Computed values

formula, space group, case, method, remark, result
CH3NC* → CH3* + CN* on the Mo/N-terminated β-Mo2N(001) surface, -, -, harmonic transition-state theory on rev-vdW-DF2, this method missed its lab check on barriers, "200 °C forward rate constant, log10(k/s⁻¹) -0.1; 300 °C forward rate constant, log10(k/s⁻¹) 2.2; 400 °C forward rate constant, log10(k/s⁻¹) 3.9; common logarithm of the rate constant of the back reaction in s⁻¹ per site, at 300 °C and unit coverages -1.1"
Mn substituting for Al at the Σ3 (111)[1-10] symmetric tilt grain boundary in CsCl-type NiAl, -, 3.52 solute atoms per nm², LDA + Landauer transport, the same calculation in r2SCAN missed its lab check on pure metals' clean boundaries; what a magnetic solute adds depends strongly on the functional; may not be converged, "spin-up channel area-specific resistance 1.45 fΩ m²; specific resistance, ↓ spin channel only 2.82 fΩ m²"
an isolated pair of neutral Ru and Hg atoms, -, "lowest electronic state found, head-on collision, by centre-of-mass energy", scalar-relativistic ωB97M-V, not checked against measurements, distance of closest approach r_0 at E = 1 eV 2.216 Å; distance of closest approach r_0 at E = 3 eV 2.036 Å; distance of closest approach r_0 at E = 10 eV 1.792 Å; distance of closest approach r_0 at E = 30 eV 1.530 Å; distance of closest approach r_0 at E = 100 eV 1.235 Å; distance of closest approach r_0 at E = 300 eV 0.983 Å
"AlN (wurtzite), Ca content 25% and Hf content 25% of cation sites", -, "zero external stress, random alloy modelled by one Al24Ca12Hf12N48 SQS", r²SCAN+rVV10, -, stiffened longitudinal acoustic velocity along c 6.19 km/s
Cr(CO)6 on hydroxylated monoclinic HfO2(-111) with 2.3 terminal and 2.3 bridging OH per nm², -, "molecular adsorption, coverage 0.76 nm⁻²", r²SCAN+rVV10, a bond of the surface opens, net Bader charge of the adsorbate -0.30 e; VL shift upon adsorption 0.40 eV
amorphous In-Ga-O with In:Ga = 3:1, -, "O atom (bonded to 2 In and 1 Ga at 1.84 to 2.16 Å), sample 3, generated by quenching, no defect introduced", HSE06 on r²SCAN geometries, such values missed their lab check; a learned potential made the glass, ¹⁷O quadrupolar coupling constant C_Q 5.55 MHz
interstitial Al atom in fluorinated silicate glass (SiOF) containing 7% F, -, "defect charge 0, ensemble average over cells", r²SCAN, not checked against measurements; the glass is a bond-switching model; charge or spin leaves the guest in some cells, activation barrier for moving 10 Å from the ground-state site 2.71 eV
the intermediate in the aqueous cleavage of the Al-O bond of Al(OH)F(H2O)-OAl(OH)2(H2O) (a cluster model of Al2O3) by F⁻, -, "3 further explicit waters, etchant at 1 mol/L, a path on which the metal first binds the new group; at this point: with the bond whole and a new group other than water on the metal", ωB97M-V/SMD//B3LYP-D4, -, WBI of the Al–O bond to the leaving group 0.47; intrinsic atomic orbital (IAO) charge on the Al center 1.64 e; leaving-oxygen IAO charge -0.93 e
Ti-alloyed polar Pca2₁ ZrO2 with Ti on 12.5% of cation sites, -, "(001) film, +2% biaxial strain, one Zr28Ti4O64 SQS", r²SCAN+rVV10, not checked against measurements; the polar phase is strongly distorted, unit-cell edge length a 5.365 Å; cell length b 5.117 Å; unit-cell edge c 5.019 Å
WSi2, I4/mmm, off-center B on W's site, r²SCAN, -, "defect relaxation volume (225-site supercell) 2.6 Å³; shortest defect–Si distance 1.95 Å; B defect-atom offset from the site center, Δr 1.30 Å; Bader charge of the B defect atom -1.82 e"
"single Sb atom on free-standing ML h-BN with an B-rich 5-7 tilt grain boundary (B-B bonds, misorientation 21.8°)", -, -, rev-vdW-DF2 on r²SCAN+rVV10 geometries, not checked against measurements, "out-of-plane diffusion barrier across the sheet from the top side, from the landing site 5.91 eV; through-sheet diffusion barrier from below, starting at the landing site 5.91 eV"
corundum (Al2O3), -, "F(O)–V(O) pair, charge 0, spin 1/2, about C1 symmetry, nucleus: O with 4 Al at 1.85 to 2.02 Å, 3.05 Å from the atom with the most spin", HSE06, -, Fermi contact hyperfine coupling a_iso of ¹⁷O -40.5 MHz; electron–nuclear dipolar coupling constant T for ¹⁷O (A∥ = A_iso + 2T) -5.39 MHz; quadrupolar coupling constant χ of oxygen-17 2.58 MHz; quadrupole asymmetry parameter 0.48; atomic spin population (Voronoi partitioning) 0.039 electrons; site-projected net spin of s character (PAW sphere) 0.004 electrons
I* on Al/Ir-terminated IrAl(110), -, -, optB88-vdW//rev-vdW-DF2, the same calculation in rev-vdW-DF2 missed its lab check, E_ads (negative if bound) -2.84 eV; ΔE_f [HI(g)/H2(g) reference] -1.77 eV
amorphous InGaZnO4, -, "In atom (with a share of the trapped electrons; neighbours O at 2.13, 2.13, 2.15 and 2.34 Å; nearest metal In at 2.92 Å; 5.3 Å from the defect) at interstitial H (charge -1; as a hydroxyl; nearest metals Zn at 2.4 Å, Ga at 2.6 Å, In at 2.6 Å, In at 2.9 Å and Zn at 3.2 Å)", r²SCAN, "such values missed their lab check, which had only other elements; a learned potential made the glass; it may ionize in a larger cell; metals trap two of the electrons, and in HSE06 such forms are almost never as stable as charge +1; includes a lasting rearrangement of the glass", ¹¹⁵In quadrupolar coupling constant C_Q -134 MHz; η (EFG) 0.44
"methylated a-SiO2 slab modeling SiOCH, bearing 2.8 Si-CH3 groups and 1.4 OH groups per nm²", -, "reaction O-H* + Ru(C6H6)(chd) → O-Ru(C6H6)(chd·H)* (Ru(C6H6)(chd) = (benzene)(1,3-cyclohexadiene)ruthenium) at a full inhibitor layer of bis(dimethylamino)dimethylsilane (bound by SiMe2(NMe2)2 + H* → SiC4H12N* + C2H7N; 0.7 per nm²), 1.45 nm² supercell", rev-vdW-DF2//r²SCAN+rVV10, not checked against measurements; one patch of a glass that a learned potential made; the slab may have a lower form, energy change of reaction from isolated reactants to adsorbed products -0.04 eV
bare (110)-oriented molybdenum surface, -, "C atom (in C4F4; bonded to 2 F and C, and to Mo of the surface) of reacted hexafluorobutadiene (split into C4F4 (on Mo) and 2 × F (on Mo)), adsorbate coverage of 0.89 per nm²", r²SCAN ΔSCF on r²SCAN+rVV10 geometries, "its lab check passed, but had no case like this; other products may be lower", "C 1s BE (vs. E_F, one-point calibration to experiment) 287.13 eV"
reaction Ru(dmbd)(CO)3* → Ru(dmbd)(CO)2* + CO* on Ru(0001), -, "dmbd: 2,3-dimethylbutadiene", harmonic transition-state theory on RPBE//rev-vdW-DF2, a ligand is bound by another atom than usual, "200 °C forward rate constant, log10(k/s⁻¹) 12.6; 300 °C forward rate constant, log10(k/s⁻¹) 12.6; 400 °C forward rate constant, log10(k/s⁻¹) 12.6"
gas-phase reaction BMe2(NEtMe) → BMe2 + NEtMe, -, -, a collision-limit estimate on CCSD(T)//PBE0-D3(BJ), not checked against measurements, log₁₀ of the upper-bound high-pressure-limit rate coefficient in s⁻¹ at 200 °C -36.8; log₁₀ of the upper-bound high-pressure-limit rate coefficient in s⁻¹ at 300 °C -26.8; log₁₀ of the upper-bound high-pressure-limit rate coefficient in s⁻¹ at 400 °C -19.8
4H-SiC, P63mc, "Os(Si), ground-state configuration in each charge state", DD-r²SCAN, not checked against measurements, "lowest principal value of the defect elastic dipole, q = -1, Fermi energy at the valence-band maximum (expansion positive) 7.1 eV; elastic dipole tensor, middle principal component, q = -1, E_F at VBM, positive if the defect expands the lattice 7.1 eV; largest principal value of the elastic dipole tensor in charge state -1 with the Fermi level at the VBM (positive for lattice expansion) 16.2 eV"
gas-phase reaction Zr(N(CH3)2)4 + HOSiH2OSiH2OH → Zr(OSiH2OSiH2OH)(N(CH3)2)3 + HN(CH3)2, -, path: proton relay through the neighboring OH; second reactant: a molecular model of a pair of neighbouring silanols; surface modeled: silica, ωB97M-V//ωB97X-D3(BJ), not checked against measurements; the direct proton transfer may be lower, "ΔH‡ (298 K, singlet path, vs. separated reactants) -73.0 kJ/mol"
electron-impact fragmentation of SnH3(SiH3) gas into the cation SnH2(SiH3)⁺ and the atomic anion H⁻, -, -, B2GP-PLYP-D3(BJ)//ωB97X-D3(BJ), not checked against measurements, "E_th (thermochemical, 0 K) 9.67 eV"
bare (111)-oriented rhodium surface, -, "C atom (in C4H10AlO; bonded to H, O and 2 C) of reacted AlMe2(OiPr) (split into C4H10AlO (on Rh) and CH3 (on Rh)), adsorbate coverage of 1.01 per nm²", r²SCAN on r²SCAN+rVV10 geometries, other products may be lower, Q_Bader of C (ground state) 0.51 e; Bader charge of C with the core hole (hole charge included) -0.56 e; adsorbate Bader electron gain in the core-hole state (overstates charge transfer) 0.50
amorphous Si3N4 with 4.3 NH2 and 4.3 NH per nm², -, "reaction Ru(C6H6)(chd) → Ru(C6H6)* + chd (Ru(C6H6)(chd) = (benzene)(1,3-cyclohexadiene)ruthenium) at a full inhibitor layer of acetic acid (bound by AcOH + NH2* → C2H3O2* + NH3; 4.3 per nm²), 1.16 nm² cell", optB88-vdW//r²SCAN+rVV10, "not checked against measurements; from a constrained structure, not a true saddle; its edge-sharing tetrahedra may be unusually reactive; one patch of a glass that a learned potential made; the constraint may raise the top; the slab has a lower form; the true top may be higher", "transition-state energy relative to the separated reactants 2.74 eV; reaction barrier from the adsorbed state 3.76 eV; change in transition-state energy due to the inhibitor (inhibited − uninhibited, most favorable site on each) 1.29 eV"
near-interface Ge dangling bond with three Ge back-bonds at Al2O3/Ge(001), -, "0.7 Å into the Ge from interface 1, the upper (001) face of Ge against Al2O3, total charge +1, reaction: Ge-H → bare Ge + H in a nearby bond", HSE06, one path at one site in one model; the bonds that change differ from those named; an end point may not be fully relaxed; not checked against measurements, energy of the final state relative to the neutral passivated site alone and a hole at the valence edge of Ge 0.73 eV